Simulation summary

Formula	Symmetry	Case	Theory	Remark	Result
CoCp adsorbed on Si-terminated CoSi2(111) precovered with 2.0 Co(Cp) per nm²	-	1.49 nm² cell	rev-vdW-DF2	this method missed its lab check on clean surfaces; the clean surface's cell may differ in width	ΔE_ads relative to the clean surface (positive = weaker adsorption) 0.50 eV
the reaction Al(N(CH3)2)(MeCp)* → Al(N(CH3)2)* + (MeCp)* on Al/Sc-terminated Al3Sc(111)	-	-	RPBE//rev-vdW-DF2	the surface itself rearranges	forward barrier E_a,fwd, referenced to the adsorbed reactant 0.33 eV
4H-silicon carbide	-	Ge substituting for C (GeC), 4H polytype, hexagonal (h) C site, charge +1, 1 unpaired electron	r2SCAN + T-matrix	not checked against measurements; the defect's scattering is probably a little low; a weak resonance can come from the cell's size; leaves out scattering by the defect's spin or reorientation; rough, as its electronic state depends on the k-points	frequency of resonant phonon scattering 4.9 THz
monoclinic hafnium oxide	#14	Cr substituting for Hf (CrHf), charge -2, spin 2, about C1 symmetry, nucleus: O with 2 Hf at 1.99 to 2.07 Å and 1 Cr at 2.00 Å, 2.0 Å from the atom with the most spin	DFT-HSE06	-	oxygen-17 hyperfine interaction tensor eigenvalue closest to zero 2.55 MHz; principal component of A(¹⁷O) with the second-largest magnitude 2.76 MHz; ¹⁷O principal hyperfine coupling constant (largest in magnitude) 3.51 MHz; core contribution to the ¹⁷O Fermi contact term -0.14 MHz
beta-Si3N4	P63/m	Mn on Si's site, charge -1, spin 2, about Cs symmetry, nucleus: Mn with 4 N at 1.85 to 1.93 Å, part of the defect and with the most spin	DD-PBE0 on HSE06 geometries	transition-metal guests' couplings missed their lab check; the orbital term is left out, and may be large	⁵⁵Mn Fermi contact parameter -107 MHz; ⁵⁵Mn dipolar HFC constant (A∥ − A_iso)/2 -29.8 MHz
wurtzite-type CoO(0001) surface with a bridging OH coverage of 5.7 nm⁻² (model of the native oxide of Co)	-	full inhibitor layer of pyridine (bound by pyridine → pyridine*), 1.40 nm² cell, 2.8 molecules per nm²	r2SCAN+rVV10	the layer with a gap isn't in its best packing; this layer may not form	diameter of the largest hole left once the weakest-bound molecule is removed 6.4 Å
GaN in the flat-layer P6_3/mmc-type hexagonal structure (planarity imposed), 16.7% of cation sites occupied by B	-	clamped to the wurtzite phase's (0001) plane at 0% biaxial strain, one quasi-random Ga40B8N48 cell	r2SCAN+rVV10	not checked against measurements	energy relative to the wurtzite film 415.5 meV per formula unit
amorphous InGaZnO4 of low density (5.53 g/cm³)	-	Zn atom (bonded to 5 O; 3.82 Å from the defect) at an O vacancy (charge +2; the missing O was bonded to 1 Ga and 3 Zn; nearest metals Ga at 2.3 Å, Zn at 2.6 Å, Zn at 3.1 Å, Zn at 3.5 Å and Ga at 3.6 Å)	LAK on r2SCAN geometries	such values missed their lab check; a learned potential made the glass	⁶⁷Zn quadrupole coupling C_Q (eQV_zz/h) -27.3 MHz